Crystal & Space group & System & Method & Remark & net magnetic moment μ [Bohr magnetons per atom] & measured \\
\hline
Co$_{2}$Ir$_{3}$NiAl$_{6}$ & Pm, no. 6 & - & DFT (PBEsol) & - & 0.02 & - \\
FePt$_{2}$Rh & I$\bar{4}$m2, no. 119 & - & DFT (r2SCAN) & - & 1.17 & - \\
Ca$_{2}$MnS$_{3}$ & P$\bar{3}$m1, no. 164 & cell parameters taken from Ca$_{2}$MgS$_{3}$ & hybrid DFT (HSE06) & - & 0.83 & - \\
Fe$_{3}$Mn$_{2}$Pt$_{4}$Ag$_{3}$ & P2/m, no. 10 & - & hybrid DFT (HSE06) & - & 1.07 & - \\
CrFe$_{5}$Pd$_{2}$ & I4/mmm, no. 139 & - & v2-sregTM & doubtful & 1.02 & - \\
NbMn$_{4}$Mo$_{5}$ & P4/mmm, no. 123 & - & DFT (r2SCAN) & doubtful & 0.58 & - \\
TaFeB & Cmcm, no. 63 & pressurized to 8 GPa & hybrid DFT (HSE06) & - & 0.76 & - \\
MoNb$_{3}$CrN$_{5}$ & Imm2, no. 44 & - & DFT (PBEsol) & - & 0.25 & - \\
Pt$_{2}$NiAgCo$_{8}$ & P2/m, no. 10 & ε_[010] = +2%, uniaxial & BEEF-vdW & - & 1.25 & - \\
NiCo$_{4}$Ge$_{2}$ & R$\bar{3}$m, no. 166 & - & hybrid DFT (HSE06) & doubtful: the cells may be in different spin or electronic states, so their differences needn't come from the stated change & 0.85 & - \\
B35 FeGe & - & - & rMS-RPBEl & - & 0.71 & FeGe (B20, P213): saturation moment per atom 0.5 μB (bulk, field-saturated helimagnet) \\
MnNi$_{2}$ & P2$_{1}$/m, no. 11 & +3% strain along [100], no Poisson relaxation & DFT (r2SCAN) & doubtful: the cells may be in different spin or electronic states, so their differences needn't come from the stated change & 0.07 & - \\
B2 PuTe & - & - & DFT (PBEsol) & - & 2.96 & - \\
Fe$_{10}$CoPd & C2/m, no. 12 & +2% strain along [010], no Poisson relaxation & DFT (PBEsol) & - & 2.29 & - \\
L21 Co$_{2}$FeSi & - & - & DFT (LDA) & - & 1.21 & saturation moment per atom 1.5 μB (L2_1 Heusler) \\
FeAu$_{2}$In & Pmmm, no. 47 & ε_[100] = +3%, uniaxial & hybrid DFT (HSE06) & - & 0.00 & - \\
La$_{2}$NiAlO$_{6}$ & R$\bar{3}$, no. 148 & ferromagnetic (10$\bar{1}$0) sheets with alternating magnetization & DFT (PBEsol) & - & 0.00 & - \\
MnAs$_{2}$O$_{6}$ & P$\bar{3}$1m, no. 162 & cell parameters taken from MnSb$_{2}$O$_{6}$ & DFT (PBEsol) & - & 0.55 & - \\
AgMn$_{2}$GaTe$_{4}$ & I$\bar{4}$2m, no. 121 & - & hybrid DFT (HSE06) & not the ground state & 1.25 & - \\
MnTiCl$_{6}$ & R$\bar{3}$, no. 148 & - & MS2 & - & 0.62 & - \\
Cs$_{2}$MoI$_{3}$Br$_{3}$ & P$\bar{3}$m1, no. 164 & ε$_{biax}$ = -2% in the (0001) plane & DFT (r2SCAN) & - & 0.22 & - \\
Nb2VS2Se4 & P3m1 & - & mBEEF & - & 0.12 & - \\
Zr$_{3}$Ti$_{3}$CN$_{2}$ & P31m, no. 157 & - & DFT (r2SCAN) & - & 0.20 & - \\
Ti$_{3}$Cu$_{4}$ & I4/mmm, no. 139 & - & OFR2 & - & 0.06 & - \\